Simulation summary

wurtzite SiGe in P63mc, at 6 GPa by DFT (PBEsol) → atomic volume 19.9 Å^3/atom
Ta2NiAl3 in P63/mmc, at 20 GPa by hybrid DFT (HSE06) → atomic volume 13.3 Å^3/atom
Cu₂Ca₂PAs in P6̄m2, no. 187, -1.6% [11̄00] uniaxial strain by DFT (PBEsol) → atomic volume 18.4 Å^3/atom
Al₆NiCo₃Ti₂ in I4mm, no. 107 by DFT (PBEsol) → atomic volume 12.8 Å^3/atom
Sc4NO3 in Pm-3m by SevenNet-0 (machine-learned potential) → atomic volume 11.3 Å^3/atom
Cu₂Rh₄ZrHf₅ in I4/mmm, no. 139 by DFT (r2SCAN) → atomic volume 17.1 Å^3/atom
AgGeSiAs3 in P1 by SevenNet-0 (machine-learned potential) → atomic volume 24.0 Å^3/atom
GaV₄Ge in P4/mmm, no. 123, +2% biaxial strain parallel to (001) by SevenNet-l3i5 (machine-learned potential) → atomic volume 14.2 Å^3/atom